Simulation summary

cubic K2S(111) (Fm-3m), 8.6 Å thick layer
functional: CHGNet 0.3.0 (machine-learned potential)
γ_surf: 0.10 J/m2

orthorhombic Hf2TiC3(010) (Cmmm), 13.5 Å thick layer
functional: PBE
remark: doubtful: it includes the strain energy of another functional's geometry
γ_surf: 1.78 J/m2

orthorhombic NaAlAsI(110) (Fmmm), 8.8 Å thick layer
functional: LDA
remark: doubtful: it includes the strain energy of another functional's geometry
γ_surf: 0.36 J/m2

tetragonal Al3PAs2(100) (I-4m2), 5.9 Å thick layer
functional: r2SCAN
remark: doubtful: it includes the strain energy of another functional's geometry
γ_surf: 0.98 J/m2

BePdF6 (R-3), (11-20) surface, 12.0 Å film
functional: SevenNet-0 (machine-learned potential)
γ_surf: 0.20 J/m2

hcp Ni(0001) (P63/mmc), 4.0 Å thick layer
functional: ADP (force field)
γ_surf: 1.86 J/m2
experiment: Ni (Fm-3m): mean surface energy 2.385 J/m² (high temperature, printed temperature unit doubtful)

monoclinic Pt3NiSi4(010) (P21/m), 5.3 Å thick layer
functional: SevenNet-0 (machine-learned potential)
γ_surf: 0.94 J/m2

cubic S(11-20) (Pm-3m), 5.3 Å thick layer
functional: PBEsol+D3(BJ)
remark: doubtful: it includes the strain energy of another functional's geometry
γ_surf: 0.56 J/m2

zinc-blende BP (F-43m), (110) surface, 20.9 Å film
functional: PBEsol
remark: doubtful: it includes the strain energy of another functional's geometry
γ_surf: 2.19 J/m2

orthorhombic Ti4VN5(001) (Immm), 14.8 Å thick layer
functional: LDA
remark: doubtful: it includes the strain energy of another functional's geometry
γ_surf: 3.23 J/m2

marcasite-type RuTe2 (Pnnm), (100) surface, 10.7 Å film
functional: PBEsol
remark: doubtful: it includes the strain energy of another functional's geometry
γ_surf: 1.54 J/m2

monoclinic WMo2(010) (C2/m), 4.4 Å thick layer
functional: SevenNet-l3i5 (machine-learned potential)
γ_surf: 2.53 J/m2

orthorhombic PdNiGe2(100) (Pmn21), 5.3 Å thick layer
functional: PET-OMat-S (machine-learned potential)
γ_surf: 1.04 J/m2

orthorhombic Fe3Co(010) (Cmmm), 7.9 Å thick layer
functional: MEAM (force field)
γ_surf: 2.29 J/m2

hexagonal ZrTiN2(11-20) (P-6m2), 9.1 Å thick layer
functional: PBE
remark: doubtful: it includes the strain energy of another functional's geometry
γ_surf: 2.46 J/m2

chalcopyrite MgSiN2(110), 9.8 Å thick layer
functional: PBE+D3(BJ)
remark: doubtful: it includes the strain energy of another functional's geometry
γ_surf: 2.56 J/m2